DFT results

1. half-Heusler LiInSn [F-43m]: r2SCAN ⟨V_Bader⟩(Li) 4.3 Å³, ⟨V_Bader⟩(In) 32.6 Å³, ⟨V_Bader⟩(Sn) 38.7 Å³
2. Sc2TaN3 [Pnma]: r2SCAN ⟨V_Bader⟩(Sc) 8.5 Å³, ⟨V_Bader⟩(Ta) 11.3 Å³, ⟨V_Bader⟩(N) 12.4 Å³
3. CsBa2ReO6 [R-3]: r2SCAN ⟨V_Bader⟩(Cs) 31.9 Å³, ⟨V_Bader⟩(Ba) 25.8 Å³, ⟨V_Bader⟩(Re) 8.6 Å³, ⟨V_Bader⟩(O) 15.4 Å³
4. Sr3In2As4 [C2/c]: r2SCAN+rVV10 ⟨V_Bader⟩(Sr) 20.7 Å³, ⟨V_Bader⟩(In) 22.3 Å³, ⟨V_Bader⟩(As) 38.4 Å³
5. Gd3NpO4Br4 [Amm2]: r2SCAN+rVV10 ⟨V_Bader⟩(Gd) 15.6 Å³, ⟨V_Bader⟩(Np) 19.4 Å³, ⟨V_Bader⟩(O) 12.0 Å³, ⟨V_Bader⟩(Br) 32.2 Å³
6. CuAl5Se8 [F-43m]: r2SCAN ⟨V_Bader⟩(Cu) 15.4 Å³, ⟨V_Bader⟩(Al) 5.8 Å³, ⟨V_Bader⟩(Se) 31.1 Å³
7. ordered ZnSe0.25S0.75 [R3m]: r2SCAN ⟨V_Bader⟩(Zn) 13.5 Å³, ⟨V_Bader⟩(Se) 29.2 Å³, ⟨V_Bader⟩(S) 26.5 Å³
8. CaRh6SiP3 [P-6m2]: r2SCAN ⟨V_Bader⟩(Ca) 11.7 Å³, ⟨V_Bader⟩(Rh) 15.3 Å³, ⟨V_Bader⟩(Si) 9.2 Å³, ⟨V_Bader⟩(P) 14.3 Å³